Computed values

When one H2 molecule in amorphous phase of GeSe<sub>2</sub> is calculated with PBE0-D3(BJ) on r2SCAN+rVV10 geometries (remark: not checked against measurements; a learned potential made the glass), the 5-cell median of the bottleneck energy on the easiest permeation path through the glass, relative to the permeant in vacuum is 0.22 eV and the diffusion energy barrier ΔE<sub>diff</sub> (top of the easiest pathway through the glass, with the lowest-energy site as zero), median value for 5 cells is 0.37 eV.

We ran a mean-field microkinetic model on RPBE//rev-vdW-DF2 (worse than guessing on published processes) on thermal ALD of Rh on Rh(111) from [RhCl(PF3)2]2, then chd (doses: 10 Pa for 2 s then 100 Pa for 10 s, with 5 s purges, chd: 1,3-cyclohexadiene) (remark: this model missed its lab check; unlimited, CVD-like growth from an endless supply of gas) and found that its net Rh GPC at 400 °C is 13 atoms/nm².

We ran r2SCAN molecular dynamics on the recoil ejection of H from the surface of HBr/Si(100) at a coverage of 5.1 HBr per nm² (starting from the clean p(2×2) buckled-dimer surface) (kick along the outward normal to the H atom, which has 1 H-Si bond to the surface and lies 1.07 Å below the highest atom, 1.18 nm² cell at 0 K, one trajectory after a recoil of 3.932 eV) and found that its increase in potential energy at t = 84.98 fs is 3.66 eV and its increase in potential energy at t = 96.96 fs is 3.63 eV.

We ran PBEsol on HSE06 geometries on vanadium (V, which isn't a vacancy) on Ga's site in zinc-blende GaAs [F-43m] (charge -1, spin 3/2, about C3v symmetry, nucleus: Ga with 4 As at 2.44 to 2.47 Å, 3.98 Å from the atom with the most spin, mean of 6 alike) (remark: the isotropic part lacks core polarization) and found that its isotropic hf interaction constant a of ⁶⁹Ga is 48.7 MHz and its axial hyperfine coupling constant b of ⁶⁹Ga (with A∥ = a + 2b) is 0.54 MHz.

We ran rev-vdW-DF2//r2SCAN+rVV10 on the etch step (*O)3Si(NH2) + H2O(g) → (*O)3Si(OH) + NH3(g) (H2O replacing NH2) on α-cristobalite SiO2(101) with 4.9 NH2 per nm² (1.63 nm² cell) (remark: r2SCAN+rVV10 missed its lab check on barriers; the surface is metastable, as it has a lower form) and found that its activation energy E<sub>a</sub> with respect to the adsorbed reactant state is 1.32 eV, its barrier height relative to the separated reactants is 0.81 eV and its reverse barrier height measured from the adsorbed product state is 1.36 eV.

When the reaction Ru(C6H6)(tmm)* → Ru(tmm)* + C6H6* on Ru(0001) precovered with 10.1 O per nm² (1.59 nm² cell, tmm: trimethylenemethane) is calculated with harmonic transition-state theory on RPBE//rev-vdW-DF2 (remark: the path may rise further; only an estimate, as no saddle converged; may be too fast, as any rise to the separated fragments isn't counted), the common logarithm of the reaction probability per surface collision from the gas phase at 300 °C, layer blocking not included is -14.2.

We ran rev-vdW-DF2 on an ordered monolayer of the thiol C6H5F9S (R-SH → RS* + ½ H2, R = 1H,1H,2H,2H-perfluorohexyl) on bare Ta(110) (3.26 molecules per nm², 1 per cell) (remark: this kind of calculation missed its lab check; such changes were mostly too negative) and found that its work-function modification Δϕ due to the coating is -0.08 eV.

When Bi<sub>C</sub> in Mo<sub>2</sub>C [Pbcn, orthorhombic] (rich limits set by the pure elements or spontaneous vacancies, ignoring other compounds) is calculated with RPBE on r2SCAN geometries (remark: not checked against measurements), the Bi impurity formation energy in the Mo-rich limit, referenced to bulk Bi is 8.34 eV and the Bi impurity formation energy in the C-rich limit, referenced to bulk Bi is 8.89 eV.

When Zn–Te bond cleavage in Zn(OH)(H<sub>2</sub>O)<sub>2</sub>-TeH (a cluster model of ZnTe) by HBr in aqueous solution (3 further explicit waters, etchant at 1 mol/L, its parts already together, a path on which the metal first binds the new group) is calculated with PBE0-D3(BJ)/SMD//B3LYP-D4 (remark: this method missed its lab check; includes the metal's uptake of water; the metal may hold too few waters), the ΔG of the reactant complex vs. separated reactants (25 °C) is -61.0 kJ mol⁻¹, the ΔG of TS1 for Zn-Br bond formation at 25 °C with respect to the separate reactants is -44.9 kJ mol⁻¹, the ΔG of the intermediate vs. separated reactants (bond intact, new ligand other than H2O on the metal, 25 °C) is -78.4 kJ mol⁻¹, the G(TS2) − G(separated reactants) for the Zn–Te bond-breaking step at 25 °C is -23.4 kJ mol⁻¹ and the relative Gibbs energy of the post-reaction complex (25 °C, separated reactants as zero) is -29.1 kJ mol⁻¹.

We ran r2SCAN+rVV10 on Y-doped antipolar orthorhombic Pbca HfO<sub>2</sub> with 6.25% Y on the cation sites and 1.56% charge-compensating O vacancies on the O sites (clamped to the polar phase's (111) plane at -1% biaxial strain, in its own lowest orientation, one quasi-random Hf30Y2O63 cell) (remark: not checked against measurements) and found that its calculated band-gap energy (counting any defect levels) is 4.4 eV.

When the reaction Ga-O + HF → Ga-F + H-O of one molecule with one Ga-O bond in amorphous Ga2O3 (at one 1.84 Å bond picked as typical, with the attacked Ga bonded to 5 O, and the leaving O to 3 Ga at angles of 99° and 129° to the bond) is calculated with r2SCAN on r2SCAN+rVV10 geometries (remark: not checked against measurements; a learned potential made the glass; other bonds change too; the search is unsure in glasses with a metal), the initial-state energy (molecule next to the bond) referenced to the free gas and the bare glass is -0.58 eV.

When Y on Al's site in wurtzite AlN [P63mc] (charge +1, spin 1/2, about Cs symmetry, nucleus: N with 3 Al at 1.85 to 1.88 Å and 1 Y at 2.14 Å, 3.68 Å from the atom with the most spin, mean of 2 alike) is calculated with DD-PBE0 on HSE06 geometries, the isotropic hyperfine parameter A<sub>iso</sub> of ¹⁴N is 0.54 MHz, the ¹⁴N anisotropic hyperfine constant b (A∥ = a + 2b) is 1.25 MHz, the e²Qq/h (¹⁴N) is -1.01 MHz and the ∫(ρ↑ − ρ↓) dV over the atom's Voronoi cell is 0.024 electrons.

We ran r2SCAN+rVV10 on the system of one P atom and a single unsupported 1H-WSe<sub>2</sub> sheet without defects (at a site where it displaces an atom of the sheet) (remark: bonds of the sheet break open) and found that its distance from the centre plane of the sheet is 1.45 Å, its in-plane radial distance r from the defect center is 1.88 Å, its shortest distance between the guest P and the Se atoms of the sheet is 2.12 Å and its shortest distance between the guest P and the W atoms of the sheet is 2.40 Å.

When the etch step (*N)2(*NH)HfF + HF(g) + H2O(g) → (*N)2HfF2···*NH2 + H2O(g) (HF adding across the Hf-N back bond (to *NH), with H2O as the proton's relay; Hf in place of the reacting Si atom; the site also has a dative bond to *NH) on β-Si<sub>3</sub>N<sub>4</sub>(0001) with surface group densities of 6.0 nm⁻² for NH<sub>2</sub> and 6.0 nm⁻² for NH (1.50 nm² cell) is calculated with HSE06-D3(BJ)//r2SCAN+rVV10 with a ωB97M-V cluster correction (remark: not checked against measurements), the energy of co-adsorption of both molecules prior to reaction (exothermic negative) is -1.46 eV.

When Ga on Zr's site next to Ge on Zr's site in monoclinic ZrO2 [P21/c] (charge -1, atom: Ga with 5 O at 1.92 to 2.07 Å, part of the defect) is calculated with r2SCAN ΔSCF (remark: such values missed their lab check, which had only other elements), the Ga 2p core-level shift with respect to Ga_Zr in the -1 charge state is 0.01 eV, the initial-state term of ΔE<sub>B</sub>(Ga 2p) (reference: Ga on the Zr site, defect charge -1) is 0.02 eV and the final-state contribution to the Ga 2p core-level shift relative to Ga on the Zr site in charge state -1 is -0.01 eV.

When the S<sub>C</sub>-Ti<sub>Si</sub> associate in 4H-SiC (4H polytype, charge +1, spin 1/2, on the quasi-cubic site of C and the quasi-cubic site of Si, about Cs symmetry, nucleus: Si with 4 C at 1.83 to 1.91 Å, 3.23 Å from the atom with the most spin, mean of 2 alike) is calculated with PBEsol on HSE06 geometries (remark: not fully relaxed; the isotropic part lacks core polarization), the ²⁹Si isotropic hyperfine coupling constant is -14.2 MHz and the anisotropic ²⁹Si hyperfine constant b (A∥ = a + 2b) is -0.85 MHz.